Task: estimate the rev-vdW-DF2 result for RhF6 adsorbed on Si-terminated MnP-type RhSi(011) (axes b < a < c) precovered with 3.8 N(CH3)2 per nm² (cell cross-section 1.58 nm^2) (remark: the layer rearranges into a higher form than its reference, and a lower one may exist).
Answer: shortest bond from adsorbate F to surface Si 1.69 Å, shortest bond from adsorbate F to surface Rh 2.26 Å and longest Rh-F bond length within the adsorbate 2.21 Å